DFT results

Crystal, Space group, System, Method, Static frequency of the lowest optical mode at Γ at 300 K by SCPH in a learned potential [cm⁻¹]
Si, Fd-3m, temperature: 300, "PET-OMAD, anharmonic (SCPH), static frequency at 300 K, on a structure that the potential relaxed and DFT didn't", 493
KSiBO4, F-43m, temperature: 300, "PET-MAD, anharmonic (SCPH), static frequency at 300 K, on a structure that the potential relaxed and DFT didn't", -60
KPd₃P₄, P6/mmm, temperature: 300, "PET-OMAD, anharmonic (SCPH), static frequency at 300 K (on a structure that the potential relaxed and DFT didn't)", 43
Li₂As, Fm3̄m, temperature: 300, "PET-OMAD, anharmonic (SCPH), static frequency at 300 K, on a structure that the potential relaxed and DFT didn't", 276
ThOTe, P4/nmm, temperature: 300, "PET-MAD, anharmonic (SCPH), static frequency at 300 K, on a structure that the potential relaxed and DFT didn't", 77
CaZnPCl, P6₃mc, temperature: 300, "PET-MAD, anharmonic (SCPH), static frequency at 300 K, on a structure that the potential relaxed and DFT didn't", 42
AgCaBr₃, R3c, temperature: 300, "PET-OMAD, anharmonic (SCPH), static frequency at 300 K (on a structure that the potential relaxed and DFT didn't)", 37
CsK₂PO₄, I4̄2m, temperature: 300, "PET-OMAD, anharmonic (SCPH), static frequency at 300 K (on a structure that the potential relaxed and DFT didn't)", 37
BPO₄, I4̄, temperature: 300, "PET-MAD, anharmonic (SCPH), static frequency at 300 K, on a structure that the potential relaxed and DFT didn't", 229
CuScSe₂, P3m1, temperature: 300, "PET-MAD, anharmonic (SCPH), static frequency at 300 K, on a structure that the potential relaxed and DFT didn't", 80
AgCaCl₃, Cmcm, temperature: 300, "PET-OMAD, anharmonic (SCPH), static frequency at 300 K (on a structure that the potential relaxed and DFT didn't)", -23
Ta2O5, I41/amd, temperature: 300, "PET-MAD, anharmonic (SCPH), static frequency at 300 K, on a structure that the potential relaxed and DFT didn't", 31
Ag₂CaHgF₆, R3̄, temperature: 300, "PET-OMAD, anharmonic (SCPH), static frequency at 300 K (on a structure that the potential relaxed and DFT didn't)", 6
Cs6OTe2, Fm-3m, temperature: 300, "PET-OMAD, anharmonic (SCPH), static frequency at 300 K (on a structure that the potential relaxed and DFT didn't)", 21
Na₂Li₂Cu₂Se₃, I4̄m2, temperature: 300, "PET-MAD, anharmonic (SCPH), static frequency at 300 K, on a structure that the potential relaxed and DFT didn't", 56
HgIn₂Se₄, I4̄, temperature: 300, "PET-OMAD, anharmonic (SCPH), static frequency at 300 K, on a structure that the potential relaxed and DFT didn't", 42